HSE06 run on B1 BaS(110) slab, thickness t = 6.8 Å finished: ionization energy = 4.01 eV; vs measured: BaS (cubic, Fm-3m): ionisation energy = 4.9 eV (298 K, photoelectric threshold)
PBEsol run on orthorhombic CKNS(010) slab, thickness t = 6.6 Å finished: ionization energy = 6.17 eV
RPBE run on BN, sheet finished: ionization energy = 5.62 eV
r2SCAN+D3(BJ) run on 1T-SnSe2 (space group P-3m1), sheet, 2 layers finished: ionization energy = 6.26 eV